Calculated properties

## B1 MgO, Li$_{Mg}$, charge 0, spin 1/2, about C4v symmetry, nucleus: Mg with 6 O at 2.01 to 2.21 Å, 2.21 Å from the atom with the most spin
HSE results
remark: HSE06, which gave the structure, may spread the hole too far; the isotropic part lacks core polarization
A$_{iso}$(²⁵Mg): 6.26 MHz
anisotropic ²⁵Mg hyperfine coupling constant b (A∥ = a + 2b): -0.64 MHz

## cubic Y2O3 (Ia-3), Hf on Y's site next to N on O's site, charge +1, spin 1/2, on the Y site with 6 O at a mean 2.28 Å, about C1 symmetry, nucleus: Y with 5 O at 2.21 to 2.31 Å and 1 N at 2.50 Å, 2.5 Å from the atom with the most spin
HSE results
Voronoi spin population of the atom: 0.031 electrons
net s-electron spin within the atom's projector augmented-wave sphere: 0.002 electrons
PAW-sphere p spin population of the atom: 0.028 electrons
atomic d spin population ρ$_{d}$ (PAW sphere): 0.022 electrons
f-orbital spin population in the atom's PAW sphere: 0.007 electrons

## Si dangling bond (Si_2O≡Si•) near the interface of the HfO$_{2}$/SiO$_{2}$ stack with Si(001) (model 2), 0.5 Å into the Si from interface 1, the upper (001) face of Si against SiO2, total charge 0, reaction: Si• + H2O → Si-OH + H
HISS results
remark: one path at one site in one model; the released atom ends up bonded, not free; not checked against measurements
initial-state energy, E$_{IS}$, with the lone neutral dangling bond and H$_{2}$O in the gas phase as the energy zero: -0.17 eV
ΔE$_{TS}$ vs. DB⁰ + H$_{2}$O(g): 0.39 eV
energy of the final state with respect to the neutral dangling bond plus free H$_{2}$O: -1.94 eV

## a-Y$_{2}$Si$_{2}$O$_{7}$, one Kr atom, at one cell's bottleneck, in a ring of 2 Y, 3 Si and 5 O atoms, centred 1.69 Å from the nearest atom of the undisturbed glass, closest contact Kr to O 2.53 Å, at the transition state
r2SCAN+rVV10 results
remark: a learned potential made the glass; bonds of the glass change
Bader topological charge of Kr: 0.00 e
Δr$_{max}$ of the host atoms: 1.00 Å
glass strain energy: 2.24 eV

## cubic RuSi (Pm$\bar{3}$m, No. 221), Mo interstitial migration
r²SCAN results
Bader charge on Mo at the saddle point: 0.00 e
local magnetic moment on Mo in the transition state: 0 μB
saddle-point relaxation volume: 31.8 Å³
shortest Mo–Si separation in the transition-state geometry: 2.22 Å
shortest Mo–Ru separation in the transition-state geometry: 2.25 Å

## clean wz-ZnO(10$\bar{1}$0) surface, ordered monolayer of the thiol C11H25NS (R-SH → RS* + H*, R = 11-aminoundecyl, H* on a surface anion), coverage 4.47 molecules nm⁻², 3 per surface cell
optB88-vdW on rev-vdW-DF2 geometries results
remark: this kind of calculation missed its lab check; such changes were mostly too negative
work function shift ΔΦ on coating (vacuum-level step, excluding band bending): -1.71 eV

## decomposition of surface-bound CH$_{3}$CH$_{2}$I to surface-bound CH$_{3}$CHI and H on Ir(111) with 7.8 coadsorbed CO per nm², simulation cell of 1.03 nm² in the surface plane
RPBE//rev-vdW-DF2 results
remark: the layer rearranges into a higher form than its reference, and a lower one may exist; an adsorbed state may be short-lived; the barrier may be too high, as the path starts above the reactants' lowest state
reverse activation energy relative to the separately adsorbed products: 0.87 eV

## near-interface Ga vacancy, SiO$_{2}$ on the polar faces of GaN, 6.0 Å into GaN from interface 1, Ga-face (0001) GaN against SiO$_{2}$, site bonded to 4 N, E$_{F}$ at the GaN VBM, μ_Ga from α-Ga
HSE results
remark: one site in one model; the defect moves or rebonds away from this site; not converged with the cell's size; an unsure charge correction; a hybrid's energy for a metal is a doubtful reference; not checked against measurements
defect formation energy E$_{f}$ for q = +4: 4.19 eV
defect formation energy E$_{f}$ for q = +3: 4.49 eV

## a-InGaZnO$_{4}$ with 6.9 surface OH sites per nm², band of the Ga-O stretch of O bonded to Al, Ga and In (mixed with the symmetric In-O stretch of O bonded to Al, Ga and In; one mode per cell) at the reacting site after the step O-H* + O-AlMe2* → (O)2AlMe* + CH4 (earlier: AlMe3 monomer binds at O-H and loses Me as CH4), lateral cell size 1.2 nm²
r2SCAN+rVV10 results
remark: one small patch, and a learned potential made the glass; the product may have lower forms
avg. bond length (stretching bonds): 1.897 Å

## an O vacancy in amorphous In-Ga oxide (In:Ga = 3:1), 180-atom sample no. 4
HISS + transition-state theory with r2SCAN prefactors results
remark: a learned potential made the glass; not checked against measurements; corrected for the glass's own relaxation; a lower path may be missing
log10 of the diffusion pre-exponential factor D$_{0}$ in cm²/s, charge state +2, 100 to 400 °C: -1.1

## Si-O bond cleavage in Si(OH)$_{2}$-O of ring Si(OH)$_{2}$O(SiH$_{2}$O)$_{4}$ by H$_{3}$PO$_{4}$ with H$_{3}$O⁺ in water (SiO$_{2}$ cluster model), associative mechanism, 3 additional explicit waters, preformed etchant complex at 1 mol/L
PBE0-D3(BJ)/SMD//B3LYP-D4 results
remark: this method missed its lab check; in ωB97M-V/SMD it lies below a neighboring minimum, so is no barrier from that side; the vibrations don't confirm a saddle
relative Gibbs energy of TS3 (Si-O scission, 25 °C, separated reactants = 0): 61.8 kJ/mol

## Si$_{4}$O$_{5}$N$_{2}$-on-silicon system with (001) substrate orientation, Si dangling bond (backed by three Si, a model of the Pb1 centre) with added F (charge 0; 0.4 Å into the Si from the interface; nearest its centre are F at 0.8 Å, Si at 0.8 Å and Si at 2.6 Å) in a stack
PBEsol on HSE06 geometries results
remark: atoms' shifts narrowly missed their lab check; one small model of the interface
change in initial-state Si 2p binding energy caused by the defect at one atom 0.8 Å from its centre: 0.86 eV
change in initial-state Si 2p binding energy caused by the defect at one atom 2.6 Å from its centre: 0.02 eV
change in initial-state Si 2p binding energy caused by the defect at one atom 2.7 Å from its centre: -0.06 eV
change in initial-state O 1s binding energy caused by the defect at one atom 2.8 Å from its centre: -0.07 eV
change in initial-state Si 2p binding energy caused by the defect at one atom 2.8 Å from its centre: 0.01 eV
change in initial-state O 1s binding energy caused by the defect at one atom 3.1 Å from its centre: 0.05 eV

## adsorbate-free Cu(110) surface, ordered monolayer of the thiol C8H18S (R-SH → RS* + ½ H2, R = octyl), coverage 5.58 molecules nm⁻², 1 per surface cell
r2SCAN+rVV10 on rev-vdW-DF2 geometries results
remark: this kind of calculation missed its lab check; without the metal adatoms that real thiolates bind; such changes were mostly too negative; a thicker slab binds a little more weakly
WF shift vs. uncoated substrate: -0.63 eV

## α-Al2O3 (R-3c), Ca on Al's site next to a vacancy of O, charge 0, spin 1/2, about C1 symmetry, nucleus: Al with 5 O at 1.76 to 1.98 Å, 3.79 Å from the atom with the most spin
PBEsol on HSE06 geometries results
remark: the isotropic part lacks core polarization
²⁷Al isotropic hyperfine coupling constant: 40.9 MHz
²⁷Al dipolar hyperfine coupling b (A$_{∥}$ = a$_{iso}$ + 2b): 5.44 MHz

## hexagonal Ti (P6$_{3}$/mmc, No. 194), P–vacancy complex, equilibrium vacancies, 1 bar PH$_{3}$ + 1 bar H$_{2}$, compound formation excluded
r²SCAN results
remark: not checked against measurements; beyond the dilute limit, so only a formal value
log10 of the equilibrium concentration of dissolved P in atoms per host atom at 100 °C: 26.5
log10 of the equilibrium concentration of dissolved P in atoms per host atom at 400 °C: 15.3
log10 of the equilibrium concentration of dissolved P in atoms per host atom at 800 °C: 10.2

## CuAu-type InGaAs$_{2}$, Zn$_{Ga}$-H$_{i}$ associate, In and Ga in alternate (001) planes (the real alloy is mostly random), charge 0, Cs symmetry, local vibrational mode: the 2nd highest of 3, a bend or wag of H across its bond to As
HSE06 at r2SCAN's lattice results
vibrational wavenumber in the harmonic approximation using a cell with 64 sites and a single k point: 486 cm⁻¹

## monoclinic HfO$_{2}$ (P2$_{1}$/c, No. 14), Ca$_{Hf}$-H$_{i}$ associate, charge 0, spin 1/2, about C1 symmetry, nucleus: O with 3 Hf at 2.10 to 2.15 Å and 1 O at 2.31 Å, 2.31 Å from the atom with the most spin
r2SCAN on HSE06 geometries results
remark: this charge is never the stable one
eQV_zz/h at the ¹⁷O nucleus: -5.20 MHz
Voronoi spin population of the atom: 0.334 electrons

## amorphous ternary oxide containing gallium and zinc in a mole ratio of 2 to 1, O atom (bonded to 2 Ga and 1 Zn; 2.60 Å from the defect) at interstitial H (charge -1; as H on metal; nearest metals Ga at 1.6 Å, Zn at 2.1 Å, Zn at 2.8 Å, Ga at 2.9 Å and Zn at 3.5 Å)
HSE06 on r2SCAN geometries results
remark: such values missed their lab check; a learned potential made the glass; usually not the lowest form at this charge; includes a lasting rearrangement of the glass
¹⁷O quadrupole coupling constant (C_Q): 4.63 MHz

## Al- and H-doped o-Hf$_{0.5}$Zr$_{0.5}$O$_{2}$ (Pca2₁), Al on 6.25% of cation sites and H on 3.12% of anion sites, no applied stress, random alloy modelled by one Hf$_{15}$Zr$_{15}$Al$_{2}$O$_{62}$H$_{2}$ SQS, single-domain, axis convention: 1 the longest axis, 3 parallel to P on the fluorite-referenced branch
r2SCAN+rVV10 results
remark: not checked against measurements
elastic stiffness coefficient c44 (Voigt notation): 86 GPa
elastic stiffness coefficient c55 (Voigt notation): 76 GPa
elastic stiffness coefficient c66 (Voigt notation): 114 GPa

## subsurface F_i at the Si-terminated hexagonal MoSi$_{2}$(10$\bar{1}$1) surface, 7 F adatoms per cell (9.8 nm⁻²), the most weakly bound one moved to its preferred site between 2.15 and 4.3 Å deep while the rest remain adsorbed
RPBE on rescaled rev-vdW-DF2 geometries results
remark: the same calculation in rev-vdW-DF2 missed its lab check on pure metals; metastable, as a structure with a displaced host atom lies lower; reference state: metastable, as a structure with a displaced host atom lies lower
energy relative to adsorbed F: 4.54 eV

## H-terminated Ge(110) except at the reaction site, reaction SiF4(g) → SiF3* + F* (dissociative adsorption) at two bonded surface atoms (bare Ge and bare Ge), 1.36 nm² slab cell
HSE06-D3(BJ)//r2SCAN+rVV10 with a ωB97M-V cluster correction results
remark: r2SCAN+rVV10 missed its lab check on barriers; a higher saddle may lie on the way
forward reaction barrier from the adsorbed state: 0.78 eV
E$_{TS}$ relative to separated reactants: 0.50 eV
reverse reaction barrier: 1.12 eV
energetic span of the reaction path (largest rise from any state to a later one): 0.78 eV

## NbB2 (P6/mmm), Si migration by the interstitial mechanism
r²SCAN results
μ(Si) in the lowest-energy state: 0 μB
relaxation volume in the lowest-energy state: 19.2 Å³
d$_{min}$(Si-B) in the lowest-energy configuration: 1.95 Å

## rutile TiO2 with 2 La for Ti and 1 O vacancy in 8 formula units, lowest arrangement found, (101) film clamped to the lattice of MoO2, space group P1, the ideal rutile cell's axes
GGA-PBEsol results
remark: not checked against measurements; the rutile cell is probably only metastable; the rutile cell is partly reconstructed; for one orientation of the dopants; the film keeps a shear from its dopants' order; undoped rutile TiO2 comes out much too soft; includes local shifts around the defects
ionic polarization calculated from formal charges: 10.0 μC/cm2

## Pr-doped monoclinic HfO$_{2}$ (P21/c) with Pr on 6.25% of cation sites and charge-compensating vacancies on 1.56% of O sites, fully relaxed Hf$_{30}$Pr$_{2}$O$_{63}$ supercell, one special quasi-random structure
r2SCAN+rVV10 results
remark: not checked against measurements
ΔE relative to the polar Pca2_1 phase: -19.4 meV per formula unit

## Ru2Al3 (I4/mmm), P migration by the interstitial mechanism, at the highest saddle for diffusion in three dimensions, P next to 2 Al and 4 Ru, host Al displaced off the lattice sites
r²SCAN results
shortest P-Al interatomic distance: 2.05 Å
shortest P-Ru interatomic distance: 2.12 Å
d(P–V_Al) with the vacancy at the nearest ideal Al site: 1.15 Å
phosphorus hopping distance: 1.99 Å

## amorphous Ga2O3, 24 non-hydroxyl O atoms (those within 4 Å of the defect) at an O vacancy holding two H (charge +2; as one H on metal and a hydroxyl; the missing O was bonded to 3 Ga; nearest metals Ga at 1.7 Å, Ga at 2.1 Å, Ga at 2.9 Å, Ga at 3.3 Å and Ga at 3.4 Å)
r²SCAN results
remark: not checked against measurements; a learned potential made the glass; without the cell's charged background, about 0.2 eV higher per unit of positive charge
average initial-state O 1s BE shift vs. the same atoms in the defect-free cell: 0.16 eV

## the gas-phase protolysis SiClI2CH3 + HI → SiClI3 + CH4
transition-state theory with Eckart tunneling on PBE0-D3(BJ)//ωB97X-D3(BJ) results
remark: the same calculation in ωB97M-V missed its lab check on rates
log₁₀ of the rate coefficient in cm³ molecule⁻¹ s⁻¹ at 100 °C in the high-pressure limit: -41.3
log₁₀ of the rate coefficient in cm³ molecule⁻¹ s⁻¹ at 200 °C in the high-pressure limit: -35.6
log₁₀ of the rate coefficient in cm³ molecule⁻¹ s⁻¹ at 300 °C in the high-pressure limit: -31.9
log₁₀ of the rate coefficient in cm³ molecule⁻¹ s⁻¹ at 400 °C in the high-pressure limit: -29.2

## the reaction RhCl(PF3)2* → RhCl(PF3)* + PF3* on Rh(111) precovered with 12.7 H per nm², 1.57 nm² cell
harmonic transition-state theory on r2SCAN+rVV10//rev-vdW-DF2 results
remark: the same calculation in rev-vdW-DF2 missed its lab check on clean surfaces' barriers; the barrier may be too high, as the path starts above the reactants' lowest state; the slab's lower magnetic state isn't used; may be too fast, as any rise to the separated fragments isn't counted
log10(k$_{1}$/s⁻¹), forward step, T = 200 °C: 6.3
log10(k$_{1}$/s⁻¹), forward step, T = 300 °C: 7.3
log10(k$_{1}$/s⁻¹), forward step, T = 400 °C: 8.0
log10 of the unblocked reaction probability per gas-surface encounter at 300 °C (no blocking by the layer): 0.0

## gas-phase dissociative ionization e⁻ + MoCl4(OMe) → MoCl3(OMe) + Cl⁺ + 2 e⁻
CCSD(T)//ωB97X-D3(BJ) results
remark: not checked against measurements; some of this molecule's thresholds have a large triples correction
E$_{th}$ (thermochemical, 0 K): 15.30 eV

## amorphous phase of In-Ga-Zn-O with 1:3:2 cation stoichiometry, O atom (bonded to 1 In and 2 Ga; 3.48 Å from the defect) at an O vacancy holding one H (charge +1; as H on metal; the missing O was bonded to 3 Ga; nearest metals Ga at 1.8 Å, Ga at 1.8 Å, Ga at 3.3 Å, Ga at 3.4 Å and Ga at 3.4 Å)
LAK on r2SCAN geometries results
remark: such values missed their lab check; a learned potential made the glass
¹⁷O quadrupole coupling constant (C_Q): 4.74 MHz

## individual sodium adatom on the surface of monolayer 1T-PtSe$_{2}$
transition-state theory on PBEsol with r2SCAN+rVV10's prefactor results
remark: the same calculation in r2SCAN+rVV10 missed its lab check on barriers
surface-diffusion hop rate per path, lowest-barrier direction, 25 °C: 5.6e+10 s⁻¹
surface-diffusion hop rate per path, lowest-barrier direction, 100 °C: 1.2e+11 s⁻¹

## the reaction Mo(CH2CHCH2)Cp(CO)2* → Mo(cyclo[CCHCHCHCH])(CH2CHCH2)(CO)2* + H* on Mo(110) precovered with 9.1 NH per nm², 1.75 nm² cell
harmonic transition-state theory on optB88-vdW//rev-vdW-DF2 results
remark: the same calculation in rev-vdW-DF2 missed its lab check on clean surfaces' barriers; the layer has a lower arrangement that the search missed; the barrier may be too high, as the path starts above the reactants' lowest state; the layer rearranges into a higher form than its reference, and a lower one may exist; may be too fast, as any rise to the separated fragments isn't counted
log10(k$_{1}$/s⁻¹), forward step, T = 200 °C: -12.4
log10(k$_{1}$/s⁻¹), forward step, T = 300 °C: -7.9
log10(k$_{1}$/s⁻¹), forward step, T = 400 °C: -4.7
log10 of the unblocked reaction probability per gas-surface encounter at 300 °C (no blocking by the layer): -5.0